Within PET-OMAD-S (machine-learned potential), Sr<sub>2</sub>CaO<sub>3</sub> (#164) is found to have a lowest zone-centre optic mode frequency (negative when imaginary) of 95.32 cm-1, a lattice thermal conductivity at 300 K, averaged over x, y and z of 5.698 W/(m K), a κ<sub>L</sub> perpendicular to c at 300 K of 5.770 W/(m K), a c-axis lattice thermal conductivity at 300 K of 5.553 W/(m K) and an isotropic average of the lattice thermal conductivity tensor at 300 K in the absence of isotopic disorder of 5.714 W/(m K).

GaB<sub>4</sub>P<sub>4</sub>Sb (#44) was studied in RPA@r²SCAN, where its ΔE<sub>f</sub> equals -0.19 eV atom⁻¹.